Simulation summary

r2SCAN+U run on rhombohedral ZnMn4O8 (space group R-3m, no. 166) finished: mean vibrational frequency = 384 cm^-1, first-moment Debye temperature = 737 K, width of the largest phonon bandgap = 0 cm^-1, zero-point energy = 71.5 meV per atom, cv at 298 K = 0.581 J g⁻¹ K⁻¹
r2SCAN+rVV10 run on CsHoSiS4 (space group P212121), at 300 K finished: median phonon mean free path for heat conduction = 13 nm, median phonon group velocity (heat-carrying modes) = 1.6 km s⁻¹, median phonon lifetime (heat-carrying modes) = 8.6 ps
PBEsol on HSE06 bands + spin-orbit coupling run on chalcopyrite zinc silicon arsenide, electrons as charge carriers (remark: The power factor isn't converged with the carriers' mesh of wavevectors) finished: charge-carrier drift mobility μ at a temperature of 300 K = 510 cm² V⁻¹ s⁻¹, density-of-states-weighted mobility at room temperature = 210 cm² V⁻¹ s⁻¹, diffusion constant at room temperature = 13 cm²/s, carrier momentum relaxation time τm at room temperature = 100 fs, acoustic-phonon resistivity share ρac/ρ to the nearest 5% = 15, 300 K effective mass for conductivity calculations = 0.35 m_e
DFT (r2SCAN) run on Nb10Si6C (space group P-31m) finished: orientation-averaged linear expansion coefficient α(300 K) = 6.3 ppm/°C, linear thermal expansivity α averaged over the range 300–1000 K = 6.9 ppm/°C, mean linear CTE at room temperature (full QHA) = 6.5 ppm/°C, Grüneisen parameter γ at room temperature = 1.65, isochoric temperature derivative of pressure at room temperature = 3.9 MPa/K, volumetric expansion from zero-point vibrations relative to the static lattice = 0.39 % of volume
DFT (r2SCAN) run on rhombohedral AgScSeS (space group R3m, no. 160) (remark: signs depend on the cell's orientation) finished: NLO coefficient d31 = -18.3 pm/V, NLO coefficient d22 = 13.7 pm/V, NLO coefficient d33 = -3.39 pm/V
DFT (r2SCAN) run on orthorhombic YWN3 (space group Ama2, no. 40) finished: cohesive energy Ec including the spin-orbit interaction = 6.39 eV atom⁻¹
DFT (r2SCAN) run on orthorhombic LaZn3As3 (space group Pnma, no. 62), evaluated at temperature T = 300 K finished: median phonon group velocity (heat-carrying modes, minimum-κ direction) = 1.7 km s⁻¹, median relaxation time of heat-carrying phonons along the lowest-κ direction = 10 ps
DFT (r2SCAN) run on trigonal BiAlTeO6 (space group P312, no. 149), evaluated at temperature T = 300 K finished: intragrain lattice thermal conductivity along a for a grain size of 100 nm = 5.2 W/m·K, lattice thermal conductivity along the b axis within a single 100 nm grain = 5.2 W/m·K, intragranular κ_lat along the c axis (grain size 100 nm) = 3.6 W/m·K
r2SCAN + spin-orbit coupling run on orthorhombic LiDyO2 (space group Pnma, no. 62), electrons as charge carriers finished: Seebeck coefficient at 600 K and a carrier concentration of 1e+18 cm⁻³ = -656 μV/K, Seebeck coefficient at 600 K and a carrier concentration of 1e+19 cm⁻³ = -458 μV/K, Seebeck coefficient at 600 K and a carrier concentration of 1e+20 cm⁻³ = -266 μV/K, Seebeck coefficient at 600 K and a carrier concentration of 1e+21 cm⁻³ = -106 μV/K
HSE06 + spin-orbit coupling run on tetragonal BeSiSb2 (space group I-42d, no. 122), electrons as charge carriers finished: Seebeck coefficient at room temperature and a carrier concentration of 1e+18 cm⁻³ = -416 μV/K, Seebeck coefficient at room temperature and a carrier concentration of 1e+19 cm⁻³ = -226 μV/K, Seebeck coefficient at room temperature and a carrier concentration of 1e+20 cm⁻³ = -86 μV/K, Seebeck coefficient at room temperature and a carrier concentration of 1e+21 cm⁻³ = -33 μV/K
r2SCAN+U run on tetragonal MgFeRhO4 (space group P4122, no. 91) finished: average second-order on-site IFC of Mg atoms = 179 N/m, average second-order on-site IFC of Fe atoms = 289 N/m, average second-order on-site IFC of Rh atoms = 513 N/m, average second-order on-site IFC of O atoms = 225 N/m
DFT (r2SCAN) run on tetragonal titanium diantimonide (TiSb2) (space group I4/mcm, no. 140) finished: average second-order on-site IFC of Ti atoms = 145 N/m, average second-order on-site IFC of Sb atoms = 112 N/m